PET-OMat-S (machine-learned potential) gives ZnHfMg in P4/nmm, tetragonal a c44 of 60.68 GPa, an isotropic Poisson ratio (VRH) of 0.263, a polycrystalline longitudinal elastic wave velocity v_l of 3.905 km s⁻¹, an aggregate shear-wave velocity V_S of 2.215 km s⁻¹ and a Debye temperature from elastic constants of 272.8 K.